Simulation summary

* Bi₂Sn₂Te₅ [P3̄m1, trigonal]: HSE06 computed minimum direct energy gap 0.62 eV, computed band-gap energy (incl. SOC) 0.10 eV
* Bi₃Ga₅O₁₂ [Ia3̄d, cubic]: HSE06 computed minimum direct energy gap 4.56 eV, computed band-gap energy (incl. SOC) 3.78 eV